{"compound": "alpha-quartz SiO₂", "space_group": "P3₂21", "system": "complex formed by a substitutional B impurity at the Si site and a substitutional Mg impurity at the Si site, charge 0, spin 1/2, about C1 symmetry, nucleus: Mg with 4 O at 1.82 to 2.25 Å, part of the defect, 2.12 Å from the atom with the most spin", "method": "HSE06", "remark": "the isotropic part lacks core polarization", "A_iso(²⁵Mg) [MHz]": 1.78, "b(²⁵Mg) = (A∥ − a)/2 [MHz]": -0.25}
{"compound": "MgO", "space_group": "Fm-3m", "system": "B on Mg's site, charge 0, spin 1/2, about C3v symmetry, nucleus: Mg with 6 O at 2.05 to 2.38 Å, 3.89 Å from the atom with the most spin, mean of 3 alike", "method": "HSE06", "remark": "the isotropic part lacks core polarization", "A_iso(²⁵Mg) [MHz]": -2.77, "b(²⁵Mg) = (A∥ − a)/2 [MHz]": -0.17}
{"compound": "rutile SnO₂", "system": "substitutional Mg impurity at the Sn site, charge 0, spin 1, about C2v symmetry, nucleus: Mg with 6 O at 2.01 to 2.22 Å, part of the defect, 2.22 Å from the atom with the most spin", "method": "DD-PBE0 on HSE06 geometries", "remark": "the isotropic part lacks core polarization", "A_iso(²⁵Mg) [MHz]": 1.45, "b(²⁵Mg) = (A∥ − a)/2 [MHz]": 0.12}
{"compound": "bixbyite In2O3", "space_group": "Ia-3", "system": "F on O's site next to Mg on In's site, charge +1, spin 1/2, on the In site with 6 O at a mean 2.18 Å, about C1 symmetry, nucleus: Mg with 5 O at 2.07 to 2.22 Å and 1 F at 2.14 Å, part of the defect, 2.22 Å from the atom with the most spin", "method": "DD-PBE0 on HSE06 geometries", "remark": "the isotropic part lacks core polarization", "A_iso(²⁵Mg) [MHz]": 1.72, "b(²⁵Mg) = (A∥ − a)/2 [MHz]": -0.22}
{"compound": "corundum (Al₂O₃)", "system": "substitutional Mg impurity at the Al site, charge 0, spin 1/2, about C1 symmetry, nucleus: Mg with 6 O at 1.90 to 2.34 Å, part of the defect, 2.34 Å from the atom with the most spin", "method": "HSE06", "remark": "the isotropic part lacks core polarization", "A_iso(²⁵Mg) [MHz]": 2.41, "b(²⁵Mg) = (A∥ − a)/2 [MHz]": -0.40}